When beta-KBH4(100) surface (H termination above KBH2) is calculated with r2SCAN, the outer atoms move out from slab middle (H) is -0.07 Å.
When the point defect O_i in wollastonite-2M (CaSiO3) is calculated with r²SCAN with HSE06 band edges, the transition level above valence band (+2/+1) is 0.41 eV, the transition level below conduction band (+2/+1) is 6.30 eV, the transition level above valence band (+1/0) is 1.23 eV, the transition level below conduction band (+1/0) is 5.48 eV, the transition level above valence band (0/-1) is 3.12 eV and the transition level below conduction band (0/-1) is 3.59 eV.
When F on Se's site in Zn2SnSe4 (I-4) (in the growth that favours it most) is calculated with r²SCAN+rVV10 with HSE06 band edges, the formation energy with Fermi level at valence band top (charge +1) is 0.47 eV, the formation energy with Fermi level at valence band top (charge 0) is 1.40 eV and the formation energy with Fermi level at valence band top (charge -1) is 2.38 eV.
We ran r²SCAN with HSE06 band edges on the point defect V_O in ordered PbZr0.5Ti0.5O3 (P4mm) (site 4d at 0.26 0.26 0.35, in the growth that favours it most) (remark: further charges may be stable) and found that its formation energy with Fermi level at valence band top (charge +2) is -3.27 eV, its formation energy with Fermi level at valence band top (charge +1) is -0.35 eV and its formation energy with Fermi level at valence band top (charge 0) is 2.85 eV.
When the point defect Sn_Bi in BiZn2VO6 (P-1) is calculated with r²SCAN with HSE06 band edges (remark: further charges may be stable), the emission width at 300 K (hole capture at charge -1) is 0.54 eV.
We ran r²SCAN with HSE06 band edges on the point defect Li_i in ZrO2 (Pca21) (remark: further charges may be stable) and found that its unpaired electrons (charge +1) is 0.00 and its unpaired electrons (charge 0) is 1.
When ZnRhF5(110) surface (C2/c) (Zn termination above F) is calculated with r2SCAN, the surface energy is 0.51 J/m2.
When Ta on Sn's site next to interstitial H in rutile SnO2 (P42/mnm) is calculated with r2SCAN, the binding energy (positive if they attract) (Ta_Sn(+1) + H_i(+1) → Ta_Sn–H_i(+2)) is -0.32 eV.
When Mo2C(10-10) surface (P-31m) (half a plane of Mo2C termination above Mo2C) is calculated with r2SCAN, the tensile surface stress averaged over directions is 1.7 N/m.
We ran r2SCAN on F migration by the interstitial mechanism in Ag (Fm-3m) (fcc) and found that its migration barrier (in all three dimensions) is 0.29 eV.
We ran r2SCAN on the point defect V_Ga⁰ in TiAl3-type HfGa3 (site 2b at 0 0 0.5, Ga-rich) and found that its unrelaxed formation energy is 1.88 eV.
When NbSiSe (P4/nmm) is calculated with r²SCAN+rVV10, the exfoliation energy is 27.2 meV/Å², the exfoliation energy is 53 meV/atom, the layer states at Fermi level is 0.35 per eV per atom, the layer work function is 4.64 eV and the layer thickness between outermost nuclei is 6.44 Å.
When the (0001) surface of Zr5Ge3N (P63/mcm) (ending in half a plane of Zr2N over Zr3Ge3) is calculated with r2SCAN, the tensile surface stress averaged over directions is 1.1 N/m.
We ran r2SCAN on the point defect V_Ni⁰ in Ni7Ir (Fm-3m) (site 4a at 0 0 0, Ni-rich) and found that its unrelaxed formation energy is 1.25 eV and its change of net moment is -0.9 μB.
When Pd3(AsO4)2(011) surface (P-1) (Pd termination above 2 O, from the bulk band edges) is calculated with r2SCAN, the ionization energy is 6.69 eV.
We ran r²SCAN with HSE06 band edges on olivine-type Mg2SiSe4 and found that its p type limit above valence band is -0.07 eV and its n type limit below conduction band is 0.85 eV.
We ran HSE06 on the (310) surface of Na3SbO3 (I-43m) (ending in Na (out of NaO) over Na (out of NaO), O (out of NaO), O (out of NaO), half a plane of Na2O2, Sb (out of NaSb), Na (out of NaO), O (out of NaO) and Sb, from the bulk band edges) and found that its electron affinity is 0.50 eV.
When Cu2ZrF8(011) surface (I222) (F termination above CuF, from the bulk band edges) is calculated with HSE06, the electron affinity is 6.26 eV.
We ran r²SCAN+rVV10 with HSE06 band edges on Cu vacancy in CuAlTe2 (I-42d) (in the growth that favours it most) and found that its formation energy with Fermi level in mid gap is -0.59 eV.
When Mg2MnTi3S8(01-12) surface (R-3m) (Ti2S4 termination above Mg) is calculated with r2SCAN, the work function is 5.00 eV.
When the point defect F_Te in Cu2CdSnTe4 (I-42m) is calculated with r²SCAN+rVV10 with HSE06 band edges, the zero phonon line (hole capture at charge 0) is 0.54 eV, the relaxation energy (hole capture at charge 0) is 0.32 eV, the mean phonon energy (hole capture at charge 0) is 15 meV, the lower bound on the Huang Rhys factor (hole capture at charge 0) is 21.6 and the classical barrier to nonradiative capture (hole capture at charge 0) is 0.04 eV.
When RhSbS(210) surface (P213) (S termination above S and 2 Rh) is calculated with r2SCAN, the outer atoms move out from slab middle (S) is -0.16 Å.
When the (100) surface of Sr2CuFeO3S (P4/nmm) (ending in Sr2CuFeO3S over Sr2CuFeO3S) is calculated with r2SCAN, the moment within spheres of topmost atoms (Fe) is 3.54 μB.
We ran r²SCAN with HSE06 band edges on the point defect Al_Si in CdSiAsP (I212121) (in the growth that favours it most) and found that its formation energy with Fermi level in mid gap is 0.18 eV.